Relaxed structures from a DFT study of a Si vacancy near the interface of Hf0.5Zr0.5O2/SiO2 on Si(001)

They can include metastable forms and reference structures, such as a clean host or a free molecule. Learned potentials proposed many of the starting structures, and made any amorphous part.

A periodic cell (H4Hf17O130Si121Zr16, charge +2), relaxed in r2SCAN:
288
Lattice="10.8885 0 0 0 10.8885 0 1.0861 -0.355 38.0228" pbc="T T T"
O 2.875 2.752 0.203
Si 9.495 9.283 0.248
Si 4.058 3.872 0.273
O 8.353 8.129 0.262
Si 1.612 1.746 0.411
Si 2.044 7.061 0.354
Si 4.145 9.412 0.421
Si 7.545 1.817 0.548
Si 7.24 6.974 0.497
Si 9.223 3.602 0.599
Si 2.863 0.07 1.637
Si 0.283 8.162 1.557
Si 8.516 0.041 1.724
Si 5.71 2.798 1.668
Si 3.061 5.481 1.736
Si 8.354 5.393 1.829
Si 5.67 8.212 1.76
Si 0.128 2.782 1.874
Si 4.308 1.398 2.991
Si 9.836 6.811 3.015
Si 1.563 9.545 3.013
Si 1.599 4.173 3.078
Si 4.374 6.824 3.138
Si 7.073 9.591 3.055
Si 9.808 1.314 3.207
Si 6.956 4.117 3.177
Si 5.672 0.048 4.417
Si 2.966 2.759 4.407
Si 2.95 8.209 4.417
Si 8.44 8.181 4.394
Si 0.282 -0.038 4.513
Si 8.38 2.723 4.476
Si 0.271 5.508 4.481
Si 5.671 5.484 4.558
Si 1.632 1.388 5.801
Si 7.015 1.383 5.825
Si 4.287 4.098 5.839
Si 9.764 4.12 5.792
Si 1.64 6.857 5.838
Si 7.086 6.851 5.823
Si 9.769 9.512 5.82
Si 4.324 9.559 5.789
Si 2.981 0.039 7.182
Si 8.389 -0.001 7.164
Si 0.241 2.754 7.15
Si 5.669 2.76 7.195
Si 2.996 5.494 7.231
Si 8.421 5.468 7.197
Si 0.245 8.174 7.194
Si 5.697 8.198 7.178
Si 9.759 1.38 8.491
Si 1.587 4.12 8.521
Si 1.614 9.541 8.519
Si 4.335 1.396 8.552
Si 7.04 4.114 8.558
Si 4.429 6.81 8.621
Si 9.763 6.834 8.562
Si 7.04 9.547 8.55
Si 11.108 0.021 9.844
Si 5.693 0.025 9.906
Si 8.35 2.697 9.893
Si 2.987 2.815 9.879
Si 11.099 5.464 9.925
Si 2.984 8.18 9.887
Si 8.415 8.205 9.937
Si 5.856 5.486 10.083
Si 1.608 1.39 11.103
Si 9.76 3.999 11.188
Si 1.58 6.851 11.233
Si 4.37 9.52 11.232
Si 7.02 1.352 11.319
Si 4.331 4.156 11.309
Si 9.737 9.606 11.258
Si 7.319 6.86 11.555
Si 2.927 0.024 12.465
Si 11.085 2.634 12.516
Si 2.937 5.543 12.637
Si 11.01 8.143 12.564
Si 8.322 -0.041 12.72
Si 5.616 2.702 12.652
Si 5.71 8.201 12.713
Si 9.231 6.735 13.397
Si 1.466 4.121 13.768
Si 1.578 9.56 13.793
Si 4.204 1.319 13.956
Si 9.763 1.307 13.96
Si 4.218 6.952 14.063
Si 6.806 3.971 14.155
Si 6.961 9.541 14.215
Si 10.565 5.272 14.735
Si 2.568 2.564 15.111
Si 0.521 0.179 15.225
Si 8.65 2.926 15.192
Si 3.239 8.793 15.262
Si 5.046 10.449 15.306
Si 5.744 5.768 15.364
Si 8.166 7.788 15.383
O 1.522 1.412 15.595
O 9.675 4.159 15.562
H 11.077 6.327 15.65
O 6.982 6.746 15.768
O 3.092 3.301 16.44
O 8.164 2.158 16.536
O 11.2 10.271 16.629
H 5.303 -0.007 16.707
O 2.482 8.663 16.722
O 5.006 5.449 16.765
O 8.997 7.99 16.776
Si 1.278 9.361 17.599
O 6.494 3.633 17.791
O 10.061 5.882 17.923
Si 7.838 2.75 18.028
Si 2.593 3.351 17.993
O 1.075 3.965 18.022
Si 9.788 7.461 18.135
Si 5.292 4.661 18.155
O 11.213 8.219 18.204
O 9.236 3.469 18.464
O 2.653 1.859 18.571
Si 10.519 4.484 18.626
O 3.831 4.165 18.677
O 1.966 10.234 18.757
O 7.351 1.595 19.011
O 5.93 5.583 19.306
O 8.973 7.735 19.533
Si 2.064 0.749 19.582
O 11.451 1.263 19.926
O 6.609 10.131 19.973
O 10.758 4.752 20.183
Si 7.487 0.592 20.272
O 9.091 0.306 20.368
Si 6.39 5.23 20.829
O 2.946 0.595 20.911
O 7.844 4.58 21.05
Si 10.342 1.041 21.061
Si 9.212 8.025 21.14
Hf 5.993 8.852 21.331
O 10.434 8.956 21.427
O 5.313 4.177 21.466
O 6.376 6.713 21.5
O 7.083 1.233 21.683
O 3.29 5.769 21.686
Zr 9.745 4.498 21.821
O 10.015 2.437 21.883
O 4.143 8.262 21.902
O 9.34 6.636 22.024
O 7.892 8.638 21.978
O 2.883 3.155 22.198
Si 3.92 4.379 22.232
O 1.555 7.673 22.163
O 10.923 0.268 22.363
Si 3.031 7.192 22.394
O 5.389 10.318 22.602
Hf 3.169 1.057 22.832
O 11.324 4.821 23.148
Zr 0.67 9.22 23.094
Zr 7.615 6.687 23.338
O 2.549 9.98 23.293
Hf 6.587 0.882 23.582
O 4.915 1.984 23.621
O 1.576 1.823 23.725
O 6.486 5.06 23.832
O 3.857 4.618 23.886
O 8.88 4.904 23.924
Hf 10.425 1.555 23.975
O 8.412 2.003 24.022
O 3.354 7.216 24.067
O 5.893 7.654 24.056
Hf 1.859 3.836 24.191
Zr 4.428 9.219 24.15
O 11.486 7.838 24.687
Zr 10.449 6.028 24.778
O 8.749 7.484 24.816
O 10.629 10.646 24.787
O 6.248 10.173 24.92
Zr 7.529 3.648 25.048
Hf 5.055 5.962 25.007
O 3.709 0.351 25.075
O 10.996 3.102 25.279
O 1.414 5.483 25.492
O 6.595 1.701 25.586
Zr 4.557 2.24 25.791
O 2.703 3.023 25.928
O 5.603 4.058 25.946
Hf 2.157 7.331 26.043
O 3.716 8.777 26.066
O 6.722 6.292 26.346
O 3.784 6.062 26.549
O 8.63 9.758 26.576
O 9.793 6.001 26.653
Zr 6.824 -0.247 26.808
Hf 8.313 7.598 26.827
Hf 10.533 10.453 26.826
O 1.463 0.801 26.912
O 1.269 9.129 26.911
Zr 3.026 10.484 26.946
O 8.007 3.759 26.957
O 9.94 1.486 27.098
Hf 0.925 2.739 27.182
O 4.722 0.872 27.388
O 6.53 8.79 27.619
Zr 6.502 4.935 27.927
O 1.883 6.87 28.085
O 9.964 7.927 28.1
O 7.296 1.137 28.24
O 10.398 3.932 28.261
Hf 8.883 2.516 28.448
O 4.912 3.629 28.446
O 2.25 3.758 28.378
Zr 3.35 5.477 28.532
O 8.027 6.182 28.6
Hf 9.959 5.871 28.816
O 5.212 6.395 28.911
O 2.778 9.7 28.931
O 10.613 10.341 28.928
Zr 11.717 8.522 29.04
Zr 5.618 1.878 29.257
O 0.91 1.872 29.434
O 7.295 3.475 29.468
Hf 5.789 8.322 29.453
O 5.412 10.454 29.704
O 3.737 1.493 29.96
O 11.072 6.941 30.204
O 9.249 1.882 30.349
Hf 2.358 2.954 30.269
O 2.917 5.093 30.441
O 7.39 8.199 30.463
Hf 3.608 10.349 30.575
Zr 10.888 0.494 30.658
O 9.549 4.678 30.813
O 4.424 8.462 30.97
O 0.93 9.369 30.969
O 5.849 2.512 31.326
Zr 7.923 3.253 31.475
O 1.983 0.87 31.689
O 1.057 3.692 31.72
Si 10.585 4.514 32.029
Si 7.72 8.426 32.025
O 3.504 3.368 32.155
O 7.098 4.962 32.177
Hf 11.173 7.869 32.204
O 2.407 7.222 32.34
O 9.184 7.878 32.307
O 9.892 0.12 32.392
O 7.467 9.978 32.389
Zr 2.523 5.185 32.535
Si 4.841 2.605 32.6
O 11.231 5.823 32.711
O 7.808 1.73 32.751
O 3.239 9.848 32.777
O 6.519 7.619 32.867
Si 8.412 0.262 33.013
O 4.288 1.132 33.025
Hf 4.078 7.966 33.018
Si 2.777 0.484 33.073
O 4.75 5.961 33.054
O 9.788 3.602 33.157
Si 6.396 5.967 33.191
O 5.449 3.339 33.935
O 11.231 8.713 34.017
O 1.956 0.786 34.406
O 2.439 5.219 34.517
O 8.262 0.071 34.644
O 7.206 5.856 34.616
Si 10.006 3.45 34.802
O 3.434 7.646 34.905
O 11.527 2.892 35.179
O 8.821 2.522 35.365
Si 5.129 2.818 35.45
O 9.663 4.919 35.385
O 9.287 7.478 35.366
Si 10.787 8.146 35.44
Si 1.976 1.966 35.518
O 3.505 2.559 35.457
Si 2.467 6.484 35.514
Si 7.829 1.262 35.636
O 6.219 1.602 35.636
Si 8.514 6.067 35.556
O 11.856 7.009 35.872
O 5.455 3.828 36.709
O 10.824 9.245 36.69
O 1.886 1.284 37.005
O 2.917 5.911 36.989
O 7.909 6 37.08
O 8.171 0.802 37.153
H 5.88 9.636 37.241
H 10.819 3.702 37.315
O 4.147 7.919 37.993

A periodic cell (H4Hf17O130Si121Zr16, charge +3, net moment 1 μB), relaxed in r2SCAN:
288
Lattice="10.8885 0 0 0 10.8885 0 1.0861 -0.355 38.0228" pbc="T T T"
O 2.87 2.733 0.204
Si 9.48 9.262 0.238
Si 4.048 3.856 0.259
Si 2.033 7.04 0.338
O 8.345 8.103 0.267
Si 1.602 1.729 0.393
Si 4.137 9.391 0.394
Si 7.539 1.8 0.528
Si 7.222 6.952 0.481
Si 9.214 3.58 0.575
Si 2.855 0.048 1.612
Si 0.273 8.139 1.555
Si 8.502 0.022 1.718
Si 5.705 2.779 1.661
Si 3.048 5.461 1.732
Si 5.656 8.192 1.742
Si 8.337 5.364 1.805
Si 0.115 2.758 1.856
Si 4.301 1.373 2.964
Si 9.809 6.78 2.986
Si 1.561 9.526 2.996
Si 7.062 9.562 3.035
Si 1.584 4.145 3.058
Si 4.365 6.804 3.125
Si 9.806 1.287 3.194
Si 6.956 4.091 3.173
Si 5.66 0.021 4.385
Si 2.958 2.73 4.38
Si 0.237 5.475 4.444
Si 2.937 8.185 4.402
Si 8.43 8.152 4.371
Si 8.38 2.69 4.464
Si 5.663 5.464 4.543
Si 0.283 10.826 4.499
Si 7.014 1.337 5.796
Si 1.64 1.36 5.786
Si 4.273 4.072 5.808
Si 9.768 4.077 5.786
Si 1.588 6.83 5.785
Si 7.08 6.83 5.809
Si 4.316 9.543 5.766
Si 9.765 9.475 5.793
Si 8.398 -0.044 7.131
Si 0.259 2.71 7.143
Si 5.665 2.716 7.139
Si 2.923 5.46 7.15
Si 5.686 8.193 7.15
Si 2.98 0.009 7.171
Si 8.416 5.435 7.165
Si 0.23 8.144 7.177
Si 9.772 1.32 8.466
Si 4.35 1.373 8.531
Si 1.592 4.096 8.523
Si 7.029 4.062 8.494
Si 4.304 6.816 8.486
Si 9.762 6.786 8.544
Si 1.601 9.515 8.509
Si 7.059 9.52 8.542
Si 8.398 2.66 9.811
Si 5.662 5.448 9.826
Si 5.725 0.028 9.888
Si 11.102 -0.044 9.859
Si 3.006 2.767 9.866
Si 11.1 5.423 9.903
Si 8.392 8.123 9.921
Si 2.97 8.176 9.881
Si 1.625 1.355 11.105
Si 9.682 4.023 11.192
Si 1.582 6.81 11.225
Si 4.387 9.538 11.214
Si 7.085 1.377 11.294
Si 4.391 4.122 11.279
Si 7 6.725 11.257
Si 9.735 9.501 11.285
Si 11.12 2.66 12.434
Si 3.065 0.117 12.459
Si 5.902 2.899 12.645
Si 8.185 5.186 12.59
Si 2.955 5.474 12.588
Si 11.07 8.095 12.617
Si 5.734 8.177 12.627
Si 8.332 -0.084 12.705
Si 1.681 9.584 13.726
Si 1.566 4.023 13.756
Si 9.887 1.23 13.866
Si 9.617 6.651 13.914
Si 4.447 1.43 13.964
Si 4.154 7.019 13.952
Si 7.019 9.453 14.187
Si 2.722 2.541 15.112
Si 10.976 5.189 15.094
Si 0.658 0.157 15.209
Si 3.28 8.873 15.279
Si 5.156 10.459 15.281
Si 9.066 2.723 15.38
Si 8.237 7.789 15.468
O 1.688 1.357 15.575
Si 5.505 6.224 15.605
O 9.907 4.034 15.716
O 7.005 6.703 15.791
H 0.844 5.873 16.16
O 8.053 2.25 16.502
O 3.065 3.362 16.46
O 11.243 10.271 16.601
H 5.452 -0.059 16.692
O 2.517 8.688 16.724
O 4.888 5.615 16.915
O 8.904 8.077 16.923
Si 1.294 9.365 17.613
O 6.392 3.694 17.766
O 10.005 5.912 17.932
Si 7.738 2.822 18.047
Si 2.533 3.362 18.009
O 1.004 3.955 18.04
Si 9.77 7.495 18.205
O 11.219 8.219 18.191
Si 5.213 4.701 18.252
O 9.156 3.51 18.442
O 2.614 1.861 18.552
O 3.752 4.188 18.724
Si 10.458 4.513 18.653
O 1.961 10.242 18.771
O 7.273 1.639 18.998
O 5.897 5.605 19.369
Si 2.049 0.762 19.602
O 8.974 7.752 19.598
O 11.434 1.269 19.935
O 6.593 10.16 19.981
O 10.705 4.784 20.196
O 9.06 0.377 20.341
Si 7.45 0.634 20.276
O 2.944 0.627 20.916
Si 6.384 5.256 20.895
Si 10.316 1.073 21.072
O 7.835 4.595 21.061
Si 9.204 8.059 21.202
Hf 5.985 8.889 21.363
O 10.431 8.991 21.442
O 5.3 4.196 21.497
O 6.386 6.748 21.533
O 7.051 1.278 21.683
O 3.283 5.796 21.691
O 10.005 2.475 21.884
Zr 9.727 4.524 21.872
O 4.137 8.284 21.89
O 7.886 8.683 22.021
O 9.331 6.668 22.074
O 2.868 3.179 22.209
O 1.547 7.704 22.169
Si 3.9 4.406 22.253
O 10.878 0.293 22.375
Si 3.022 7.221 22.399
O 5.367 10.356 22.615
Hf 3.165 1.085 22.852
Zr 0.665 9.248 23.116
O 11.316 4.848 23.162
O 2.54 10.008 23.295
Zr 7.605 6.733 23.39
Hf 6.573 0.914 23.597
O 4.902 2.018 23.641
O 1.559 1.839 23.729
O 6.475 5.095 23.829
O 3.835 4.65 23.9
O 8.869 4.93 23.946
Hf 10.412 1.569 24
O 8.399 2.029 24.021
O 3.349 7.249 24.071
O 5.88 7.693 24.075
Hf 1.846 3.852 24.21
Zr 4.413 9.255 24.174
O 11.486 7.858 24.697
O 10.626 -0.231 24.797
Zr 10.443 6.053 24.802
O 8.757 7.518 24.847
O 6.242 10.201 24.924
Hf 5.042 5.987 25.014
O 3.7 0.371 25.084
Zr 7.512 3.673 25.057
O 10.986 3.123 25.29
O 1.408 5.503 25.507
O 6.586 1.724 25.598
Zr 4.551 2.261 25.826
O 2.693 3.037 25.936
O 5.591 4.082 25.938
Hf 2.152 7.35 26.057
O 3.709 8.798 26.081
O 6.725 6.299 26.341
O 3.778 6.083 26.556
O 8.62 9.772 26.593
O 9.79 6.013 26.672
Zr 6.81 -0.24 26.821
Hf 10.521 10.464 26.841
O 1.452 0.814 26.916
Hf 8.304 7.614 26.855
O 1.258 9.14 26.924
O 7.997 3.77 26.962
Zr 3.011 10.498 26.967
O 9.928 1.499 27.095
Hf 0.911 2.75 27.196
O 4.719 0.868 27.398
O 6.52 8.79 27.622
Zr 6.492 4.942 27.929
O 1.88 6.884 28.096
O 9.949 7.935 28.123
O 7.291 1.141 28.246
O 10.386 3.939 28.27
O 4.906 3.612 28.412
O 2.241 3.765 28.384
Hf 8.872 2.523 28.454
Zr 3.336 5.484 28.537
O 8.012 6.19 28.608
Hf 9.943 5.874 28.834
O 5.203 6.391 28.915
O 2.763 9.713 28.943
O 10.603 10.352 28.933
Zr 11.705 8.529 29.052
Zr 5.613 1.881 29.262
O 0.897 1.879 29.431
O 7.281 3.481 29.469
Hf 5.779 8.319 29.459
O 5.409 10.453 29.705
O 3.73 1.496 29.959
O 11.069 6.938 30.212
Hf 2.348 2.953 30.273
O 9.237 1.89 30.354
O 2.92 5.089 30.444
O 7.381 8.192 30.464
Hf 3.609 10.355 30.581
Zr 10.877 0.5 30.665
O 9.533 4.687 30.815
O 4.413 8.461 30.97
O 0.905 9.372 30.977
O 5.835 2.517 31.324
Zr 7.909 3.255 31.48
O 1.972 0.873 31.685
O 1.042 3.698 31.715
Si 10.57 4.517 32.029
Si 7.705 8.425 32.026
O 3.484 3.362 32.161
O 7.081 4.965 32.168
Hf 11.156 7.867 32.208
O 2.392 7.222 32.341
O 9.167 7.876 32.315
O 9.876 0.125 32.392
O 7.45 9.978 32.379
Zr 2.509 5.186 32.531
Si 4.826 2.603 32.597
O 11.214 5.822 32.719
O 7.787 1.729 32.753
O 3.225 9.846 32.774
O 6.5 7.621 32.867
Si 8.393 0.261 33.008
O 4.278 1.127 33.018
O 4.732 5.959 33.05
Hf 4.063 7.964 33.019
Si 2.765 0.482 33.069
O 9.77 3.596 33.15
Si 6.378 5.967 33.184
O 5.437 3.336 33.93
O 11.222 8.711 34.02
O 1.942 0.782 34.4
O 2.424 5.206 34.514
O 8.243 0.06 34.638
O 7.19 5.85 34.607
Si 9.991 3.441 34.794
O 3.42 7.637 34.907
O 11.512 2.888 35.172
O 8.81 2.51 35.366
Si 5.115 2.811 35.441
O 9.648 4.909 35.379
O 9.273 7.469 35.365
Si 10.774 8.134 35.435
Si 1.962 1.964 35.507
O 3.491 2.555 35.455
Si 8.499 6.058 35.542
Si 2.452 6.472 35.507
Si 7.812 1.252 35.626
O 6.204 1.596 35.634
O 11.843 6.999 35.874
O 5.442 3.821 36.703
O 10.808 9.233 36.688
O 1.872 1.277 36.993
O 2.901 5.888 36.981
O 8.152 0.782 37.144
O 7.889 5.987 37.066
H 5.872 9.607 37.211
H 10.819 3.687 37.297
O 4.136 7.897 37.983

A periodic cell (H4Hf17O130Si121Zr16, charge +4), relaxed in r2SCAN:
288
Lattice="10.8885 0 0 0 10.8885 0 1.0861 -0.355 38.0228" pbc="T T T"
O 2.867 2.746 0.232
Si 4.047 3.865 0.238
Si 9.482 9.268 0.217
Si 2.039 7.04 0.311
O 8.354 8.109 0.294
Si 1.601 1.736 0.378
Si 4.145 9.398 0.372
Si 7.546 1.808 0.501
Si 7.229 6.953 0.465
Si 9.225 3.592 0.55
Si 2.865 0.054 1.612
Si 0.281 8.143 1.565
Si 8.502 0.032 1.722
Si 5.712 2.785 1.666
Si 3.048 5.468 1.742
Si 5.66 8.2 1.74
Si 8.348 5.364 1.806
Si 0.111 2.767 1.858
Si 4.306 1.381 2.958
Si 9.814 6.784 2.979
Si 1.568 9.535 2.992
Si 7.067 9.567 3.027
Si 1.586 4.147 3.051
Si 4.368 6.815 3.12
Si 9.806 1.296 3.194
Si 6.961 4.099 3.17
Si 5.666 0.03 4.392
Si 2.962 2.734 4.389
Si 2.942 8.196 4.413
Si 8.434 8.157 4.38
Si 8.383 2.7 4.477
Si 0.238 5.478 4.452
Si 5.665 5.469 4.547
Si 0.285 10.832 4.504
Si 7.019 1.343 5.801
Si 1.642 1.365 5.79
Si 4.277 4.08 5.81
Si 9.773 4.083 5.793
Si 1.592 6.835 5.786
Si 7.081 6.835 5.812
Si 9.771 9.479 5.795
Si 4.322 9.553 5.769
Si 8.403 -0.04 7.141
Si 5.667 2.722 7.15
Si 2.983 0.016 7.184
Si 0.264 2.715 7.156
Si 8.418 5.442 7.177
Si 2.926 5.465 7.16
Si 0.233 8.148 7.189
Si 5.69 8.201 7.161
Si 9.778 1.323 8.473
Si 4.352 1.379 8.541
Si 1.596 4.101 8.532
Si 7.032 4.067 8.501
Si 4.305 6.825 8.492
Si 1.604 9.52 8.518
Si 7.063 9.526 8.55
Si 9.765 6.793 8.553
Si 8.402 2.662 9.819
Si 5.661 5.455 9.833
Si 5.73 0.034 9.9
Si 11.105 -0.04 9.874
Si 3.008 2.774 9.881
Si 11.103 5.426 9.915
Si 8.394 8.13 9.934
Si 2.972 8.182 9.894
Si 1.628 1.36 11.118
Si 9.684 4.026 11.199
Si 1.584 6.813 11.236
Si 4.392 9.544 11.223
Si 7.091 1.381 11.304
Si 4.394 4.128 11.288
Si 6.999 6.732 11.261
Si 9.737 9.506 11.299
Si 11.12 2.665 12.448
Si 3.074 0.126 12.472
Si 8.17 5.178 12.589
Si 2.958 5.479 12.602
Si 11.069 8.092 12.631
Si 5.735 8.181 12.637
Si 8.333 -0.08 12.721
Si 5.923 2.922 12.651
Si 1.689 9.584 13.731
Si 1.568 4.027 13.765
Si 9.892 1.231 13.881
Si 9.611 6.643 13.925
Si 4.459 1.442 13.977
Si 4.159 7.022 13.965
Si 7.02 9.454 14.198
Si 2.726 2.546 15.123
Si 10.978 5.189 15.111
Si 0.666 0.152 15.215
Si 3.282 8.874 15.288
Si 5.159 10.465 15.294
Si 9.089 2.702 15.42
Si 8.236 7.786 15.481
O 1.697 1.353 15.569
Si 5.501 6.226 15.625
O 9.912 4.029 15.722
O 7.003 6.698 15.793
H 0.851 5.881 16.168
O 8.045 2.243 16.512
O 3.058 3.372 16.466
O 11.246 10.266 16.602
H 5.461 -0.057 16.705
O 2.514 8.681 16.725
O 4.875 5.615 16.924
O 8.904 8.08 16.926
Si 1.295 9.36 17.622
O 6.378 3.69 17.762
O 10.001 5.91 17.923
Si 2.524 3.363 18.019
O 0.993 3.953 18.036
Si 7.725 2.823 18.061
Si 9.768 7.491 18.214
O 11.217 8.214 18.192
Si 5.204 4.697 18.264
O 9.147 3.513 18.437
O 2.61 1.858 18.546
O 3.742 4.19 18.733
Si 10.449 4.514 18.658
O 1.968 10.241 18.768
O 7.261 1.636 19.001
O 5.898 5.604 19.369
Si 2.05 0.761 19.603
O 8.967 7.746 19.599
O 11.432 1.263 19.927
O 6.592 10.152 19.975
O 10.699 4.79 20.195
O 9.06 0.375 20.327
Si 7.448 0.624 20.277
O 2.946 0.625 20.913
Si 6.384 5.253 20.898
Si 10.313 1.069 21.066
O 7.834 4.589 21.054
Si 9.2 8.056 21.204
Hf 5.981 8.886 21.363
O 10.429 8.987 21.433
O 5.298 4.192 21.493
O 6.386 6.745 21.533
O 7.054 1.268 21.683
O 3.281 5.79 21.687
O 10.003 2.471 21.876
Zr 9.721 4.52 21.875
O 4.134 8.278 21.886
O 7.884 8.683 22.023
O 9.326 6.664 22.074
O 2.866 3.174 22.204
Si 3.898 4.401 22.25
O 1.544 7.7 22.162
O 10.874 0.289 22.369
Si 3.019 7.216 22.395
O 5.361 10.354 22.612
Hf 3.164 1.081 22.851
Zr 0.663 9.244 23.11
O 11.314 4.845 23.158
O 2.537 10.004 23.29
Zr 7.602 6.732 23.392
Hf 6.572 0.909 23.597
O 4.901 2.014 23.639
O 1.556 1.835 23.725
O 6.473 5.09 23.827
O 3.834 4.644 23.897
O 8.867 4.926 23.942
Hf 10.408 1.565 23.993
O 8.396 2.027 24.017
O 3.345 7.243 24.066
O 5.876 7.689 24.073
Hf 1.844 3.849 24.204
Zr 4.409 9.249 24.169
O 11.483 7.854 24.69
Zr 10.442 6.049 24.797
O 8.757 7.516 24.845
O 10.623 10.654 24.791
O 6.238 10.196 24.921
Hf 5.038 5.982 25.009
O 3.696 0.367 25.079
Zr 7.51 3.668 25.055
O 10.982 3.121 25.283
O 1.405 5.498 25.503
O 6.584 1.719 25.596
Zr 4.548 2.26 25.818
O 2.689 3.033 25.932
O 5.588 4.078 25.938
Hf 2.148 7.347 26.049
O 3.705 8.794 26.076
O 6.722 6.295 26.337
O 3.775 6.079 26.553
O 8.616 9.769 26.589
O 9.786 6.007 26.668
Zr 6.808 -0.244 26.815
Hf 8.301 7.612 26.85
Hf 10.517 10.462 26.832
O 1.447 0.812 26.914
O 1.254 9.137 26.916
O 7.993 3.766 26.961
Zr 3.008 10.498 26.956
O 9.924 1.496 27.089
Hf 0.907 2.749 27.185
O 4.713 0.87 27.394
O 6.519 8.785 27.618
Zr 6.488 4.941 27.925
O 1.872 6.878 28.09
O 9.948 7.931 28.116
O 7.286 1.136 28.244
O 10.383 3.934 28.268
Hf 8.868 2.519 28.446
O 4.9 3.612 28.416
O 2.236 3.762 28.381
Zr 3.332 5.482 28.527
O 8.009 6.186 28.605
Hf 9.941 5.87 28.823
O 5.198 6.388 28.911
O 2.76 9.705 28.932
O 10.598 10.348 28.928
Zr 11.703 8.526 29.04
Zr 5.607 1.877 29.25
O 0.893 1.874 29.433
O 7.276 3.475 29.466
Hf 5.779 8.315 29.451
O 5.4 10.443 29.697
O 3.727 1.49 29.96
O 11.062 6.938 30.21
Hf 2.346 2.948 30.263
O 9.23 1.885 30.353
O 2.914 5.09 30.44
O 7.381 8.192 30.46
Hf 3.601 10.347 30.569
Zr 10.873 0.496 30.656
O 9.528 4.679 30.815
O 4.41 8.454 30.968
O 0.912 9.37 30.969
O 5.837 2.504 31.322
Zr 7.907 3.248 31.468
O 1.972 0.869 31.687
O 1.042 3.695 31.712
Si 10.57 4.513 32.023
Si 7.703 8.426 32.02
O 3.485 3.361 32.155
O 7.083 4.959 32.169
Hf 11.152 7.862 32.185
O 2.389 7.221 32.34
O 9.165 7.88 32.322
O 9.876 0.119 32.391
O 7.444 9.979 32.379
Zr 2.506 5.185 32.513
Si 4.824 2.599 32.587
O 11.211 5.819 32.715
O 7.79 1.733 32.767
O 3.231 9.845 32.777
O 6.5 7.619 32.863
Si 8.394 0.259 33
O 4.276 1.134 33.039
O 4.731 5.956 33.048
Hf 4.066 7.963 33.002
Si 2.766 0.479 33.064
O 9.776 3.593 33.152
Si 6.376 5.966 33.174
O 5.436 3.338 33.923
O 11.233 8.703 34.012
O 1.943 0.779 34.401
O 2.417 5.199 34.509
O 8.247 0.055 34.636
O 7.19 5.852 34.604
Si 9.992 3.441 34.787
O 3.426 7.635 34.909
O 11.511 2.889 35.183
O 8.816 2.512 35.38
Si 5.114 2.81 35.423
O 9.65 4.907 35.384
O 9.279 7.469 35.375
Si 10.783 8.128 35.418
Si 1.962 1.966 35.494
O 3.493 2.555 35.472
Si 8.503 6.057 35.525
Si 2.454 6.47 35.486
Si 7.813 1.254 35.608
O 6.205 1.601 35.639
O 11.852 7.004 35.891
O 5.441 3.825 36.694
O 10.809 9.236 36.678
O 1.87 1.281 36.993
O 2.906 5.88 36.972
O 8.144 0.778 37.138
O 7.894 5.988 37.061
H 5.872 9.612 37.187
H 10.848 3.717 37.288
O 4.141 7.901 37.989
